Computed values

| compound | space group | theory | remark | formation energy [eV per atom] |
|---|---|---|---|---|
| Au2SiTe4Zn | No. 121 | r2SCAN+D3(BJ) | doubtful: it includes the strain energy of another functional's geometry | -0.11 |
| CaPb2SnTe4 | No. 10 | r²SCAN | - | -0.79 |
| AlCu3Ni2 | No. 191 | r²SCAN | - | 0.02 |
| PtCuGa2 | I-4m2 | SCAN | doubtful: it includes the strain energy of another functional's geometry | -0.38 |